First-principles data

compound; case; functional; remark; lowest principal elastic dipole moment at charge +1 and EF = Ev (positive sign: defect expands the lattice) [eV]; second-largest principal value of the elastic dipole tensor Pij at q = +1 with the Fermi level at the valence band edge (positive sign for expansion) [eV]; maximum eigenvalue of the elastic dipole tensor Pij for q = +1 and EF = E_VBM (positive = expansive) [eV]
monoclinic HfO2; W-on-Hf substitution neighboring an Y-on-Hf substitution, global-minimum configuration found for each charge state; DD-r2SCAN; not checked against measurements; -1.7; 1.9; 4.1